Calculated properties

We ran PET-MAD-S 1.6 (machine-learned potential) on a neutral Cu vacancy in Nb2CuC in P63/mmc (32-atom cell, from the pure elements) and found that its defect formation enthalpy ΔHf is 1.26 eV.
When an Y atom occupying a Ca lattice site (Y_Ca) in Pd9Ca2Sb4 in P-3m1, no. 164 (16.7% Y doping) is calculated with r2SCAN+SOC, the electronic DOS in a window of about ±0.4 eV centered on the Fermi energy is 0.457 states/eV per atom.
We ran HSE06 hybrid DFT on a neutral As interstitial in In2Al3PAs4 in P1 (30-atom cell) (remark: doubtful: the run may have ended in a false, metastable or unconverged electronic or spin state) and found that its calculated largest spacing between adjacent energy levels near the Fermi level is 0.759 eV, its calculated energy gap between occupied and unoccupied states is 0.000 eV, its net magnetic moment of the simulation cell (spin only) is 0.000 Bohr magnetons and its highest spin moment of any atom is 0.000 Bohr magnetons.
When SnLa2O5 in Pbam, no. 55 is calculated with HSE06 hybrid DFT, the formation enthalpy is -2.82 eV/atom.
When a Bi atom occupying a Si lattice site (Bi_Si) (9-fold site) in Ta5Si3 in Fmmm, no. 69 (1 of 12 replaced) is calculated with MS-PBEl, the electronic DOS in a window of about ±0.4 eV centered on the Fermi energy is 0.406 states/eV per atom.
When AlInSe2 in Cc, no. 9 is calculated with DFT (PBEsol), the mean atomic volume is 25.8 Å^3/atom.
We ran r2SCAN meta-GGA on a Cl atom occupying a S lattice site (Cl_S) in AlInCu2SSe3 in P1, no. 1 (1 of 4 replaced) and found that its a-axis lattice constant is 5.631 Å, its length of lattice vector b is 5.666 Å, its lattice parameter c is 6.970 Å, its average distance from the dopant site to its 4 nearest neighbors is 2.744 Å and its change in average atomic volume is 2.318 %.
We ran PET-MAD-S 1.6 (machine-learned potential) on KCsH2Br4 in I422, no. 97 and found that its formation enthalpy is -1.25 eV/atom.
When CrRaS2 in P4/nmm, no. 129 is calculated with HSE06 hybrid DFT, the highest spin moment of any atom is 3.532 Bohr magnetons.
We ran r2SCAN meta-GGA on the neutral Co vacancy (V_Co) in GaPtCoTi in R3m, no. 160 (32-atom supercell) and found that its spin polarisation near the Fermi level is 17.42 %, its net magnetic moment of the simulation cell (spin only) is 1.071 Bohr magnetons and its highest spin moment of any atom is 1.740 Bohr magnetons.
When Cu3Ni4Ti in I4/mmm, no. 139 is calculated with PET-OMat-S (machine-learned potential), the elastic stiffness constant C44 is 102.7 GPa, the VRH Poisson's ratio is 0.328, the speed of sound (longitudinal, polycrystalline) is 5.561 km s⁻¹, the polycrystalline shear wave velocity is 2.816 km s⁻¹ and the Debye temperature derived from elastic moduli is 414.7 K.
When a (10-10)-oriented surface of Al2Ir in P-62m, no. 189 (film thickness 18.4 Å) is calculated with HISS, the calculated E_gap is 0.00 eV.